DFT results

Compound	Case	Theory	Remark	Result
Si(001) 2×1 surface with the first layer replaced by Ge, without co-adsorbates	reaction Cl* + H* → HCl(g) (recombinative desorption) at neighbouring atoms of two dimers in one row (Ge-Cl and Ge-H), surface supercell of 2.36 nm²	transition-state theory on RPBE//r2SCAN+rVV10	r2SCAN+rVV10 missed its lab check on barriers; the products lie above the transition state	log10 of the rate constant of crossing the barrier in s⁻¹ (400 °C) 4.7; log10 of the rate constant of crossing the barrier in s⁻¹ (600 °C) 6.6; log10 of the rate constant of crossing the barrier in s⁻¹ (800 °C) 7.8; log10 of the rate constant of crossing the barrier in s⁻¹ (1000 °C) 8.6
otherwise hydrogen-terminated 4H-SiC(0001) surface with steps one bilayer high	reaction C3H8(g) → CH(CH3)2* + H* (dissociative adsorption; CH(CH3)2 goes to the Si atom and H to the C atom) at an atom of a step's edge and the lower terrace's nearest (bare C and bare Si), surface supercell of 2.62 nm²	transition-state theory on HSE06-D3(BJ)//r2SCAN+rVV10	r2SCAN+rVV10 missed its lab check on barriers	log10 of the rate constant of crossing the barrier in s⁻¹ (from the adsorbed state, 1100 °C) 11.9
adsorbate-free InP(110)	reaction Zn (adatom) + In (top layer) → Zn (top layer) + In (adatom) (an adatom's exchange into the top layer), surface supercell of 1.47 nm²	transition-state theory on ωB97M-V//r2SCAN+rVV10	not checked against measurements	log10 of the rate constant of crossing the barrier in s⁻¹ (400 °C) 3.1; log10 of the rate constant of crossing the barrier in s⁻¹ (550 °C) 4.9; log10 of the rate constant of crossing the barrier in s⁻¹ (700 °C) 6.1
OH-terminated amorphous InGaZnO4 (6.9 OH/nm²)	reaction O-SiH2I* + H2O → O-SiH2(OH)* + HI (co-reactant's ligand exchange; following O-H* + SiH2I2 → O-SiH2I* + HI; the grafted Si is bonded to one O of the surface), surface supercell of 1.16 nm²	transition-state theory on RPBE//r2SCAN+rVV10	r2SCAN+rVV10 missed its lab check on barriers; a higher saddle may lie on the way; a lower path may exist; one patch of a glass that a learned potential made; the products lie above the transition state	log10 of the rate constant of crossing the barrier in s⁻¹ (from an intermediate, 400 °C) 9.3
alpha-cristobalite SiO2 (101) surface, single silanol coverage 4.9 /nm²	reaction O-H* + RuCp2 → O-Ru(C5H5)* + CpH (first ligand exchange), surface supercell of 1.63 nm²	transition-state theory on HSE06-D3(BJ)//r2SCAN+rVV10	r2SCAN+rVV10 missed its lab check on barriers; the products lie above the transition state	log10 of the rate constant of crossing the barrier in s⁻¹ (from the adsorbed state, 100 °C) -14.6; log10 of the rate constant of crossing the barrier in s⁻¹ (from the adsorbed state, 200 °C) -8.9; log10 of the rate constant of crossing the barrier in s⁻¹ (from the adsorbed state, 300 °C) -5.1; log10 of the rate constant of crossing the barrier in s⁻¹ (from the adsorbed state, 400 °C) -2.5
uncovered amorphous HfO2 surface	etch step *OH + *OH → *O + H2O(g) (H2O forming from OH and a neighbouring OH; once the site has reacted with 2 HF), cell area 1.19 nm²	transition-state theory on r2SCAN+rVV10	not checked against measurements; one patch of a glass that a learned potential made; the initial surface may have a lower form; the products lie above the transition state	log10 of the rate constant of crossing the barrier in s⁻¹ (25 °C) -12.5; log10 of the rate constant of crossing the barrier in s⁻¹ (250 °C) -1.4; log10 of the rate constant of crossing the barrier in s⁻¹ (600 °C) 4.5
α-phase Al2O3(0001) surface after hydroxylation, with an areal density of bridging OH of 15.3 nm⁻²	reaction O-H* + MoF6 → O-MoF5* + HF (first ligand exchange), surface supercell of 1.37 nm²	transition-state theory on HSE06-D3(BJ)//r2SCAN+rVV10	r2SCAN+rVV10 missed its lab check on barriers	log10 of the rate constant of crossing the barrier in s⁻¹ (from an intermediate, 100 °C) 11.8
adsorbate-free InN(11-20)	reaction Ga (adatom) + In (top layer) → Ga (top layer) + In (adatom) (an adatom's exchange into the top layer), surface supercell of 1.40 nm²	transition-state theory on rev-vdW-DF2//r2SCAN+rVV10	not checked against measurements	log10 of the rate constant of crossing the barrier in s⁻¹ (from an intermediate, 400 °C) 4.4; log10 of the rate constant of crossing the barrier in s⁻¹ (from an intermediate, 550 °C) 5.9; log10 of the rate constant of crossing the barrier in s⁻¹ (from an intermediate, 700 °C) 6.9
clean Si(001) 2×1	reaction SiH2Cl2(g) → SiHCl2* + H* (dissociative adsorption; SiHCl2 goes to the As atom and H to the Si atom) at the two atoms of one dimer (bare Si and bare As), surface supercell of 2.36 nm²	transition-state theory on rev-vdW-DF2//r2SCAN+rVV10	r2SCAN+rVV10 missed its lab check on barriers	log10 of the rate constant of crossing the barrier in s⁻¹ (from the adsorbed state, 800 °C) 8.5; log10 of the rate constant of crossing the barrier in s⁻¹ (from the adsorbed state, 1000 °C) 9.0
Cl-terminated Ge(100)-(2×1) (one Cl per dimer atom)	etch step (*Ge)2(*GeCl)GeCl + H2O(g) + H2O(g) → (*Ge)2(*GeCl)Ge(OH) + HCl(g) + H2O(g) (H2O replacing Cl, with a second H2O as the proton's relay), in-plane cell area of 1.28 nm²	transition-state theory on HSE06-D3(BJ)//r2SCAN+rVV10 with a ωB97M-V cluster correction	r2SCAN+rVV10 missed its lab check on barriers; a higher saddle may lie on the way; a lower path may exist; the products lie above the transition state; the saddle may be that of another motion	log10 of the rate constant of crossing the barrier in s⁻¹ (from the adsorbed state, 25 °C) -5.1; log10 of the rate constant of crossing the barrier in s⁻¹ (from the adsorbed state, 250 °C) 1.9; log10 of the rate constant of crossing the barrier in s⁻¹ (from the adsorbed state, 600 °C) 5.5
adsorbate-free anatase TiO2(101)	reaction Hf(NMe2)3* → Hf(NMe2)2* + NMe2* (further dissociation; following Hf(NMe2)4 → Hf(NMe2)3* + NMe2*; the grafted Hf is bonded to three O of the surface), surface supercell of 1.16 nm²	transition-state theory on RPBE//r2SCAN+rVV10	not checked against measurements	log10 of the rate constant of crossing the barrier in s⁻¹ (100 °C) -16.1; log10 of the rate constant of crossing the barrier in s⁻¹ (200 °C) -10.0; log10 of the rate constant of crossing the barrier in s⁻¹ (300 °C) -6.0; log10 of the rate constant of crossing the barrier in s⁻¹ (400 °C) -3.2
otherwise uncovered silicon (001) surface with 2×1 periodicity	reaction CH(CH3)2* → H* + C3H6(g) (β-hydride elimination; the group's β H atom goes to a surface Si atom that is two bonds from its site) at the two atoms of one dimer (Si-CH(CH3)2 and Si-H), surface supercell of 2.36 nm²	transition-state theory on r2SCAN+rVV10	not checked against measurements; a state with two lone dangling bonds may have a lower, spin-polarized form	log10 of the rate constant of crossing the barrier in s⁻¹ (400 °C) 1.0; log10 of the rate constant of crossing the barrier in s⁻¹ (600 °C) 3.9; log10 of the rate constant of crossing the barrier in s⁻¹ (800 °C) 5.7; log10 of the rate constant of crossing the barrier in s⁻¹ (1000 °C) 6.9
otherwise H-covered Si(001) with a (2×1) reconstruction	reaction Cl* + H* → HCl(g) (recombinative desorption) at neighbouring atoms of two dimers in one row (Si-Cl and Sn-H), surface supercell of 2.36 nm²	transition-state theory on HSE06-D3(BJ)//r2SCAN+rVV10 with a ωB97M-V cluster correction	r2SCAN+rVV10 missed its lab check on barriers; the products lie above the transition state; the saddle may be that of another motion	log10 of the rate constant of crossing the barrier in s⁻¹ (400 °C) -3.4; log10 of the rate constant of crossing the barrier in s⁻¹ (600 °C) 0.8; log10 of the rate constant of crossing the barrier in s⁻¹ (800 °C) 3.3; log10 of the rate constant of crossing the barrier in s⁻¹ (1000 °C) 5.1
clean Si(001)-(2×1) under +1.5% biaxial strain	reaction In (second layer) + Si (top layer) → In (top layer) + Si (second layer) (direct exchange between the top two layers; the two bonded atoms swap places directly, with no adatom or vacancy to help), surface supercell of 2.44 nm²	transition-state theory on RPBE//r2SCAN+rVV10	not checked against measurements	log10 of the rate constant of crossing the barrier in s⁻¹ (400 °C) 6.9; log10 of the rate constant of crossing the barrier in s⁻¹ (600 °C) 8.4; log10 of the rate constant of crossing the barrier in s⁻¹ (800 °C) 9.3; log10 of the rate constant of crossing the barrier in s⁻¹ (1000 °C) 10.0
clean Si(001)-2×1	reaction P (adatom) + Si (top layer) → P (top layer) + Si (adatom) (an adatom's exchange into the top layer), 2.36 nm² cell	transition-state theory on r2SCAN+rVV10	not checked against measurements; a bare dimer is flat rather than buckled in some state; a lower path may exist; a structure isn't fully relaxed; its electronic state is in doubt; the path was followed in a higher electronic state	log10 of the rate constant of crossing the barrier in s⁻¹ (400 °C) 1.0; log10 of the rate constant of crossing the barrier in s⁻¹ (600 °C) 3.7; log10 of the rate constant of crossing the barrier in s⁻¹ (800 °C) 5.4; log10 of the rate constant of crossing the barrier in s⁻¹ (1000 °C) 6.6
Nb(110) with 4.9 Cl per nm² on its terrace	etch step *NbOCl2 + *Cl → NbOCl3(g) (the Nb is an adatom, and takes Cl from the terrace), 1.23 nm² cell	transition-state theory on r2SCAN+rVV10	not checked against measurements; the initial surface has a lower form; the products lie above the transition state	log10 of the rate constant of crossing the barrier in s⁻¹ (25 °C) 9.9; log10 of the rate constant of crossing the barrier in s⁻¹ (250 °C) 11.1; log10 of the rate constant of crossing the barrier in s⁻¹ (600 °C) 11.7
adsorbate-free InN(11-20)	reaction Sc (adatom) + In (top layer) → Sc (top layer) + In (adatom) (an adatom's exchange into the top layer), surface supercell of 1.40 nm²	transition-state theory on r2SCAN+rVV10	not checked against measurements	log10 of the rate constant of crossing the barrier in s⁻¹ (from an intermediate, 400 °C) 12.2; log10 of the rate constant of crossing the barrier in s⁻¹ (from an intermediate, 550 °C) 12.3; log10 of the rate constant of crossing the barrier in s⁻¹ (from an intermediate, 700 °C) 12.3
clean Si(001)-(2×1) with a single subsurface Ga dopant atom just under the site	reaction PH3(g) → PH2* + H* (dissociative adsorption) at the two atoms of one dimer (bare Si and bare Si), surface supercell of 2.36 nm²	transition-state theory on HSE06-D3(BJ)//r2SCAN+rVV10	r2SCAN+rVV10 missed its lab check on barriers; the adsorbed state is at another site	log10 of the rate constant of crossing the barrier in s⁻¹ (from the adsorbed state, 400 °C) 6.7; log10 of the rate constant of crossing the barrier in s⁻¹ (from the adsorbed state, 600 °C) 8.0; log10 of the rate constant of crossing the barrier in s⁻¹ (from the adsorbed state, 800 °C) 8.8; log10 of the rate constant of crossing the barrier in s⁻¹ (from the adsorbed state, 1000 °C) 9.4
hydroxylated m-ZrO2(-111), OH_br density = 4.5 nm⁻² (br = bridging)	reaction O-Zr(C5H5)(NMe2)2* + O3 → O-Zr(NMe2)2(C5H5O3)* (oxidant's insertion; following O-H* + ZrCp(NMe2)3 → O-Zr(C5H5)(NMe2)2* + HNMe2; the grafted Zr is bonded to two O of the surface), surface supercell of 1.33 nm²	transition-state theory on r2SCAN+rVV10	not checked against measurements; a higher saddle may lie on the way; an electron probably moves on adsorption; one determinant describes ozone poorly; the surface has already gained unpaired spins	log10 of the rate constant of crossing the barrier in s⁻¹ (from the adsorbed state, 100 °C) -6.8; log10 of the rate constant of crossing the barrier in s⁻¹ (from the adsorbed state, 200 °C) -2.5; log10 of the rate constant of crossing the barrier in s⁻¹ (from the adsorbed state, 300 °C) 0.3; log10 of the rate constant of crossing the barrier in s⁻¹ (from the adsorbed state, 400 °C) 2.3
(110) CuCl	ligand transfer Cl* + H(Me2amd) → Me2amd* + HCl (Me2amd = N,N'-dimethylacetamidinate), which hands Me2amd to a top Cu atom (originally bonded to 3 Cl), cell area 1.60 nm²	transition-state theory on ωB97M-V//r2SCAN+rVV10	r2SCAN+rVV10 missed its lab check on barriers; a higher saddle may lie on the way; the products lie above the transition state; the whole slab distorted, so it may not be the real surface	log10 of the rate constant of crossing the barrier in s⁻¹ (from the adsorbed state, 150 °C) -7.6; log10 of the rate constant of crossing the barrier in s⁻¹ (from the adsorbed state, 250 °C) -3.9; log10 of the rate constant of crossing the barrier in s⁻¹ (from the adsorbed state, 350 °C) -1.3
W(110) with 8.0 F/nm² on the terrace	etch step *WF5 + *F → WF6(g) (the W is an adatom, and takes F from the terrace), cell area 1.13 nm²	transition-state theory on r2SCAN+rVV10	not checked against measurements; a higher saddle may lie on the way; the products lie above the transition state	log10 of the rate constant of crossing the barrier in s⁻¹ (25 °C) -14.8; log10 of the rate constant of crossing the barrier in s⁻¹ (250 °C) -3.2; log10 of the rate constant of crossing the barrier in s⁻¹ (600 °C) 3.0
AlN(10-10), with one NH2 on each top Al and one H on each top N	reaction N-H* + Hf(NMe2)4 → N-Hf(NMe2)3* + HNMe2 (first ligand exchange), 0.93 nm² cell	transition-state theory on HSE06-D3(BJ)//r2SCAN+rVV10	r2SCAN+rVV10 missed its lab check on barriers; a higher saddle may lie on the way; crowded by its periodic images	log10 of the rate constant of crossing the barrier in s⁻¹ (from the adsorbed state, 100 °C) 4.5; log10 of the rate constant of crossing the barrier in s⁻¹ (from the adsorbed state, 200 °C) 6.2; log10 of the rate constant of crossing the barrier in s⁻¹ (from the adsorbed state, 300 °C) 7.4; log10 of the rate constant of crossing the barrier in s⁻¹ (from the adsorbed state, 400 °C) 8.2
Mo(110) with 0.9 F per nm² on its terrace	etch step *Mo + *F → MoF(g) (the Mo is an adatom, and takes F from the terrace), 1.12 nm² cell	transition-state theory on rev-vdW-DF2//r2SCAN+rVV10	not checked against measurements; a higher saddle may lie on the way; the products lie above the transition state	log10 of the rate constant of crossing the barrier in s⁻¹ (25 °C) 6.1; log10 of the rate constant of crossing the barrier in s⁻¹ (250 °C) 9.1; log10 of the rate constant of crossing the barrier in s⁻¹ (600 °C) 10.7
adsorbate-free AlN(10-10)	reaction Ga (adatom) + Al (top layer) → Ga (top layer) + Al (adatom) (an adatom's exchange into the top layer), surface supercell of 1.23 nm²	transition-state theory on rev-vdW-DF2//r2SCAN+rVV10	not checked against measurements	log10 of the rate constant of crossing the barrier in s⁻¹ (1100 °C) 3.6; log10 of the rate constant of crossing the barrier in s⁻¹ (1350 °C) 5.0; log10 of the rate constant of crossing the barrier in s⁻¹ (1600 °C) 6.0